First-principles data

Calculations on the gas-phase ligand exchange Rh(MeCp)(chd) + Al(CH3)3 → Rh(CH3)(chd) + Al(MeCp)(CH3)2 (chd: 1,3-cyclohexadiene) with r²SCAN-D4//ωB97X-D3(BJ) (remark: not checked against measurements) yield an enthalpy of reaction at 298 K of 182.2 kJ mol⁻¹.

Calculations on the vapor-phase ligand metathesis of SiH3N(CH3)2 with TiCl4 giving SiH2ClN(CH3)2 and TiHCl3 with CCSD(T)//ωB97X-D3(BJ) (remark: not checked against measurements) yield an enthalpy of reaction at 298 K of 60.3 kJ mol⁻¹.

Calculations on the gas-phase abstraction Ni(EtCp)2 + F → Ni(cyclo[C(CHCH3)CHCHCHCH])(EtCp) + HF with r²SCAN-D4//ωB97X-D3(BJ) (remark: the same calculation in ωB97M-V missed its lab check on transition metals' reaction enthalpies) yield an enthalpy of reaction at 298 K of -238.0 kJ mol⁻¹.

Calculations on the Ti(CH3CH(CH3)O)3(SiH3) + SiH3OCH(CH3)2 product channel of the gas-phase Ti(CH3CH(CH3)O)4 + Si2H6 reaction with ωB97M-V//ωB97X-D3(BJ) (remark: not checked against measurements) yield an enthalpy of reaction at 298 K of 43.4 kJ mol⁻¹, a reaction Gibbs free energy (T = 100 °C, p = 1 bar) of 30.8 kJ mol⁻¹, a reaction Gibbs free energy (T = 200 °C, p = 1 bar) of 27.5 kJ mol⁻¹, a reaction Gibbs free energy (T = 300 °C, p = 1 bar) of 24.1 kJ mol⁻¹ and a reaction Gibbs free energy (T = 400 °C, p = 1 bar) of 20.8 kJ mol⁻¹.

With PBE0-D3(BJ)//ωB97X-D3(BJ), we obtain for the gas-phase protolysis Ru(MeCp)2 + CH3OH → Ru(CH3O)(MeCp) + MeCpH (MeCpH: 1-methylcyclopentadiene) (remark: the same calculation in ωB97M-V missed its lab check on transition metals' reaction enthalpies) an enthalpy of reaction at 298 K of 254.5 kJ mol⁻¹.

Calculations on the gas-phase protolysis TaH3Cp2 + HCl → TaH3CpCl + CpH with r²SCAN-D4//ωB97X-D3(BJ) (remark: the same calculation in ωB97M-V missed its lab check on transition metals' reaction enthalpies) yield an enthalpy of reaction at 298 K of 58.8 kJ mol⁻¹.

With r²SCAN-D4//ωB97X-D3(BJ), we obtain for the gas-phase ligand exchange YCp3 + Al(CH3)3 → Y(CH3)Cp2 + Al(CH3)2Cp (remark: not checked against measurements) an enthalpy of reaction at 298 K of 115.5 kJ mol⁻¹.

Calculations on the gas-phase formation of Ni(CH3CH2O)Cl and HCl from NiCl2 and CH3CH2OH by protonolysis with r²SCAN-D4//ωB97X-D3(BJ) (remark: the same calculation in ωB97M-V missed its lab check on transition metals' reaction enthalpies) yield an enthalpy of reaction at 298 K of 42.1 kJ mol⁻¹.

With PW6B95-D3(BJ)//ωB97X-D3(BJ), we obtain for the gas-phase protolysis Si(CH3)3(N(CH3)2) + CH3CH2OH → Si(CH3)2(N(CH3)2)(OCH2CH3) + CH4 an enthalpy of reaction at 298 K of -122.7 kJ mol⁻¹.

Calculations on the gas-phase addition Mo((CH3)3CN)2Cl2 + SiH2Cl2 → Mo(SiH2ClNC(CH3)3)((CH3)3CN)Cl3 with r²SCAN-D4//ωB97X-D3(BJ) (remark: not checked against measurements) yield an enthalpy of reaction at 298 K of -34.2 kJ mol⁻¹.

Calculations on the oxidative addition reaction RhCl3 + CH4 → RhH(CH3)Cl3 in the gas phase with CCSD(T)//ωB97X-D3(BJ) (remark: the same calculation in ωB97M-V missed its lab check on transition metals' reaction enthalpies; a ground state's spin is unsure; a species has a lower, rearranged form; a species is a high-lying triplet, not what would really form) yield an enthalpy of reaction at 298 K of 85.5 kJ mol⁻¹.

With PW6B95-D3(BJ)//ωB97X-D3(BJ), we obtain for the gas-phase reaction Hf(CH3O)(MeCp)2(CH3) + SiH(NH2)3 → HfH(CH3O)(MeCp)(CH3) + Si(NH2)3(cyclo[C(CH3)CHCHCHCH]) (second reactant: a molecular model of a hydride on nitride; surface modeled: silicon nitride) (remark: not checked against measurements) an enthalpy of reaction at 298 K of 177.2 kJ mol⁻¹.

With PBE0-D3(BJ)//ωB97X-D3(BJ), we obtain for the gas-phase addition MoO2(pentane-2,4-dionato)2 + SiH4 → Mo(SiH3O)(pentane-2,4-dionato)2(OH) (acac: acetylacetonate) (remark: not checked against measurements) an enthalpy of reaction at 298 K of -131.9 kJ mol⁻¹.

Calculations on the gas-phase reaction Mo(MeCp)(CO)(NO) + Si(OH)(OSiH3)3 → MoH(OSi(OSiH3)3)(MeCp)(CO)(NO) (second reactant: a molecular model of a lone silanol; surface modeled: silica) with ωB97M-V//ωB97X-D3(BJ) (remark: not checked against measurements; the path may end in a higher isomer of the product) yield an enthalpy of reaction at 298 K of -126.0 kJ mol⁻¹, a reaction Gibbs free energy (T = 100 °C, p = 1 bar) of -40.5 kJ mol⁻¹, a reaction Gibbs free energy (T = 200 °C, p = 1 bar) of -17.1 kJ mol⁻¹, a reaction Gibbs free energy (T = 300 °C, p = 1 bar) of 6.2 kJ mol⁻¹ and a reaction Gibbs free energy (T = 400 °C, p = 1 bar) of 29.4 kJ mol⁻¹.

Calculations on the gas-phase ligand exchange ScCp2Cl + Al(CH3)3 → Sc(CH3)CpCl + Al(CH3)2Cp with PBE0-D3(BJ)//ωB97X-D3(BJ) (remark: not checked against measurements) yield an enthalpy of reaction at 298 K of 141.8 kJ mol⁻¹.

Calculations on the gas-phase abstraction Ir(acac)3 + OH → Ir(CH3C(O)CHC(CH2)O)(acac)2 + H2O (acac: acetylacetonate) with ωB97M-V//ωB97X-D3(BJ) (remark: this method missed its lab check on transition metals' reaction enthalpies) yield an enthalpy of reaction at 298 K of -94.0 kJ mol⁻¹, a reaction Gibbs free energy (T = 100 °C, p = 1 bar) of -100.2 kJ mol⁻¹, a reaction Gibbs free energy (T = 200 °C, p = 1 bar) of -102.4 kJ mol⁻¹, a reaction Gibbs free energy (T = 300 °C, p = 1 bar) of -104.7 kJ mol⁻¹ and a reaction Gibbs free energy (T = 400 °C, p = 1 bar) of -107.0 kJ mol⁻¹.

With ωB97M-V//ωB97X-D3(BJ), we obtain for the gas-phase abstraction Pt(MeCp)(CH3)3 + Br → Pt(MeCp)(CH2)(CH3)2 + HBr (remark: this method missed its lab check on transition metals' reaction enthalpies) an enthalpy of reaction at 298 K of 59.2 kJ mol⁻¹, a reaction Gibbs free energy (T = 100 °C, p = 1 bar) of 48.3 kJ mol⁻¹, a reaction Gibbs free energy (T = 200 °C, p = 1 bar) of 44.8 kJ mol⁻¹, a reaction Gibbs free energy (T = 300 °C, p = 1 bar) of 41.2 kJ mol⁻¹ and a reaction Gibbs free energy (T = 400 °C, p = 1 bar) of 37.5 kJ mol⁻¹.

Calculations on the gas-phase ligand exchange TaI5 + BCl3 → TaClI4 + BCl2I with ωB97M-V//ωB97X-D3(BJ) (remark: not checked against measurements) yield an enthalpy of reaction at 298 K of 9.5 kJ mol⁻¹, a reaction Gibbs free energy (T = 100 °C, p = 1 bar) of 1.6 kJ mol⁻¹, a reaction Gibbs free energy (T = 200 °C, p = 1 bar) of -1.0 kJ mol⁻¹, a reaction Gibbs free energy (T = 300 °C, p = 1 bar) of -3.6 kJ mol⁻¹ and a reaction Gibbs free energy (T = 400 °C, p = 1 bar) of -6.4 kJ mol⁻¹.

Calculations on the silyl-transfer reaction Nb(CH3)3Cl2 + Si2H6 → Nb(SiH3)(CH3)2Cl2 + SiH3CH3 in the gas phase with CCSD(T)//ωB97X-D3(BJ) (remark: not checked against measurements) yield an enthalpy of reaction at 298 K of -17.5 kJ mol⁻¹.

With ωB97M-V//ωB97X-D3(BJ), we obtain for the gas-phase protolysis NbH3Cp2 + N2H4 → NbH3(NH2NH)Cp + CpH (remark: this method missed its lab check on transition metals' reaction enthalpies) an enthalpy of reaction at 298 K of 109.3 kJ mol⁻¹, a reaction Gibbs free energy (T = 100 °C, p = 1 bar) of 99.5 kJ mol⁻¹, a reaction Gibbs free energy (T = 200 °C, p = 1 bar) of 96.6 kJ mol⁻¹, a reaction Gibbs free energy (T = 300 °C, p = 1 bar) of 93.7 kJ mol⁻¹ and a reaction Gibbs free energy (T = 400 °C, p = 1 bar) of 90.7 kJ mol⁻¹.

Calculations on the gas-phase reaction CH3CH2NH2 → C2H4 + NH3 with r²SCAN+rVV10//PBE0-D3(BJ) yield a reaction enthalpy at 298 K of 68.9 kJ mol⁻¹.

Calculations on the gas-phase formation of SiHI2N(CH3)2 and H2 from SiH2IN(CH3)2 and HI by protonolysis with PBE0-D3(BJ)//ωB97X-D3(BJ) yield an enthalpy of reaction at 298 K of -71.0 kJ mol⁻¹.

With PW6B95-D3(BJ)//ωB97X-D3(BJ), we obtain for the gas-phase oxidative addition MoHCp(CO)2 + N2H4 → MoH(NH2)2Cp(CO)2 (remark: the same calculation in ωB97M-V missed its lab check on transition metals' reaction enthalpies) an enthalpy of reaction at 298 K of -140.2 kJ mol⁻¹.

Calculations on the oxidative addition reaction CoCl2 + N2H4 → Co(NH2)2Cl2 in the gas phase with CCSD(T)//ωB97X-D3(BJ) (remark: the same calculation in ωB97M-V missed its lab check on transition metals' reaction enthalpies; a large T1 diagnostic; a ground state's spin is unsure) yield an enthalpy of reaction at 298 K of 40.3 kJ mol⁻¹.

Calculations on the gas-phase formation of TiH4 and HCl from TiH3Cl and H2 by protonolysis with ωB97M-V//ωB97X-D3(BJ) (remark: this method missed its lab check on transition metals' reaction enthalpies) yield an enthalpy of reaction at 298 K of 197.3 kJ mol⁻¹, a reaction Gibbs free energy (T = 100 °C, p = 1 bar) of 194.1 kJ mol⁻¹, a reaction Gibbs free energy (T = 200 °C, p = 1 bar) of 193.5 kJ mol⁻¹, a reaction Gibbs free energy (T = 300 °C, p = 1 bar) of 193.0 kJ mol⁻¹ and a reaction Gibbs free energy (T = 400 °C, p = 1 bar) of 192.7 kJ mol⁻¹.

Calculations on the gas-phase formation of SiH2ISCH3 and HI from SiH2I2 and CH3SH by protonolysis with ωB97M-V//ωB97X-D3(BJ) yield an enthalpy of reaction at 298 K of 12.9 kJ mol⁻¹, a reaction Gibbs free energy (T = 100 °C, p = 1 bar) of 16.5 kJ mol⁻¹, a reaction Gibbs free energy (T = 200 °C, p = 1 bar) of 17.6 kJ mol⁻¹, a reaction Gibbs free energy (T = 300 °C, p = 1 bar) of 18.5 kJ mol⁻¹ and a reaction Gibbs free energy (T = 400 °C, p = 1 bar) of 19.4 kJ mol⁻¹.

Calculations on the gas-phase ligand exchange In(CH3)3 + SiF4 → In(CH3)2F + SiF3CH3 with PW6B95-D3(BJ)//ωB97X-D3(BJ) (remark: not checked against measurements) yield an enthalpy of reaction at 298 K of 6.0 kJ mol⁻¹.

Calculations on the gas-phase formation of SiBrF3 and HBr from SiBr2F2 and HF by protonolysis with ωB97M-V//ωB97X-D3(BJ) yield an enthalpy of reaction at 298 K of -63.4 kJ mol⁻¹, a reaction Gibbs free energy (T = 100 °C, p = 1 bar) of -62.9 kJ mol⁻¹, a reaction Gibbs free energy (T = 200 °C, p = 1 bar) of -62.8 kJ mol⁻¹, a reaction Gibbs free energy (T = 300 °C, p = 1 bar) of -62.6 kJ mol⁻¹ and a reaction Gibbs free energy (T = 400 °C, p = 1 bar) of -62.5 kJ mol⁻¹.

With CCSD(T)//ωB97X-D3(BJ), we obtain for the oxidative addition reaction Pt(CH3)2(CO)2 + N2H4 → Pt(CH3)2(NH2)2(CO)2 in the gas phase (remark: the same calculation in ωB97M-V missed its lab check on transition metals' reaction enthalpies) an enthalpy of reaction at 298 K of 31.7 kJ mol⁻¹.

Calculations on the gas-phase oxidative addition MoHCp(CO)2 + H2 → MoH3Cp(CO)2 with PBE0-D3(BJ)//ωB97X-D3(BJ) (remark: the same calculation in ωB97M-V missed its lab check on transition metals' reaction enthalpies) yield an enthalpy of reaction at 298 K of -116.0 kJ mol⁻¹.

Calculations on the gas-phase formation of RuH3F2 and HF from RuH2F3 and H2 by protonolysis with r²SCAN-D4//ωB97X-D3(BJ) (remark: the same calculation in ωB97M-V missed its lab check on transition metals' reaction enthalpies; a species has a lower, rearranged form; a species is a high-lying doublet, not what would really form) yield an enthalpy of reaction at 298 K of -104.1 kJ mol⁻¹.

Calculations on the gas-phase protolysis Ti(OH)Cl3 + H2O → Ti(OH)2Cl2 + HCl with CCSD(T)//ωB97X-D3(BJ) (remark: the same calculation in ωB97M-V missed its lab check on transition metals' reaction enthalpies) yield an enthalpy of reaction at 298 K of 15.2 kJ mol⁻¹.